When a copper substitutional on silicon in palladium silicide [P-62m] (lowest-energy inequivalent site, rich limits bounded by the elemental phases or spontaneous vacancy formation, competing compounds not considered) is calculated with r2SCAN (remark: not checked against measurements), the Cu impurity formation energy in the Pd-rich limit, referenced to bulk Cu is -0.54 eV and the Cu impurity formation energy in the Si-rich limit, referenced to bulk Cu is 1.54 eV.

When one HF molecule in GeO2 in non-crystalline form (lowest-energy site in one cell, centered 2.63 Å from the nearest atom of the pristine glass, shortest contact H–O 1.72 Å) is calculated with rev-vdW-DF2 on r²SCAN+rVV10 geometries (remark: not checked against measurements; a learned potential made the glass), the E_sol (vs. free gas, < 0 if bound) is -0.65 eV.

When boron trapped by the carbon vacancy in dimolybdenum carbide [Pbcn] (B coordination: 6 Mo, incl. E_f(V_C) vs. elemental C, B source: B2H6, H2 released) is calculated with PBEsol on rescaled r²SCAN geometries (remark: not checked against measurements), the dissolution energy neglecting zero-point vibrations is 0.11 eV and the solution energy including r2SCAN zero-point energy is -0.20 eV.

When iodine trapped by the tantalum vacancy in tantalum mononitride [P-6m2] (I adjacent to 6 N and 8 Ta, including the cost of creating the Ta vacancy, relative to gas-phase I2 and pure tantalum) is calculated with RPBE on rescaled r²SCAN geometries (remark: not checked against measurements), the dissolution energy neglecting zero-point vibrations is 8.66 eV and the solution energy including r2SCAN zero-point energy is 8.68 eV.